Q: What does PBE give for a neutral Ta vacancy (next to 6 N) in Mo2Ta2CN3 (P3m1) (32-atom cell)?
A: The average outward breathing displacement of the defect's nearest neighbours is 0.083 Å and the largest displacement magnitude among host-lattice atoms is 0.182 Å.

Task: estimate the PET-OMat-S+D3(BJ) (machine-learned potential) result for a neutral bromine vacancy (VBr) in rock-salt silver bromide (#225) (32-atom simulation cell, Ag-rich chemical potentials).
Answer: energy of formation 0.74 eV

Task: estimate the PBE result for ordered Li9Si1.5Ge2.5 (#156).
Answer: atomic volume 15.6 A^3/atom

Q: What does r2SCAN+rVV10 give for a neutral Ir vacancy in Ta2NbIr (Fm-3m) (32-atom cell)?
A: The D(E) averaged from about 0.4 eV below to about 0.4 eV above E_F is 0.526 states/eV per atom.

Q: What does PBEsol give for an indium-on-silicon substitution (InSi) in 3C-silicon carbide (#216) (1 out of 16)?
A: The lattice parameter a is 4.409 Å, the average distance from the impurity site to the 4 nearest atoms is 2.137 Å and the relative change in volume per atom is 2.899 %.

Task: estimate the LDA (VWN) result for a (110) surface slab of MnSb4 (~8 Å thick).
Answer: magnetic moment 0.65 μ_B/atom

Q: What does PBEsol give for an antimony-on-silicon substitution (SbSi) (site 1 of 2) in ordered Sn0.5Si0.5C (#156) (1 out of 8)?
A: The theoretical largest gap near E_F is 0.480 eV and the theoretical energy gap between occupied and unoccupied states is 0.000 eV.

Q: What does PBE0@PBE give for the (010) Si2GeN4 surface (#11) (7.4 Å thin film)?
A: The ionization energy is 7.03 eV.

Task: estimate the PBE result for the (100) CuNiAl surface (#107) (5.9 Å thin film).
Answer: work function Φ 4.31 eV

Task: estimate the SevenNet-l3i5 (machine-learned potential) result for ordered HfSn0.5Si0.5O4 (#2).
Answer: formation energy from the elements -2.73 eV atom⁻¹

Task: estimate the BLYP result for a (010) slab of zirconium diphosphide (ZrP2) (#62) (5.2 Å thin film).
Answer: work function Φ 3.58 eV

Q: What does PBEsol give for a neutral antimony vacancy (VSb) (site 2 of 3) in ordered Ba0.5Sr0.5PtSb3 (#5) (relative to the pure elements, supercell of 30 atoms) (remark: doubtful: it includes the strain energy of another functional's geometry)?
A: The energy of formation is 0.89 eV.

Task: estimate the PBE+D3(BJ) result for P substituting for Se (next to 3 Ta) in WTaS2Se2 (P3m1) (1 in 8).
Answer: D(E) averaged from about 0.4 eV below to about 0.4 eV above E_F 0.373 states/eV per atom

Task: estimate the LAK result for a neutral tin vacancy (VSn) in SnGe5 (#156) (24-atom simulation cell, Ge-rich chemical potentials) (remark: doubtful: it includes the strain energy of another functional's geometry).
Answer: energy of formation 2.39 eV

Q: What does PBEsol give for the (001) surface of ZnSnO3 (C2/m) (17.7 Å film)?
A: The surface energy γ is 0.69 J/m².

Task: estimate the r2SCAN result for a neutral oxygen vacancy (VO) (next to 2 Ge and 1 Si) in ordered Ge0.5Si0.5O2 (#113) (relative to the pure elements, supercell of 24 atoms) (remark: doubtful: it includes the strain energy of another functional's geometry).
Answer: energy of formation 5.18 eV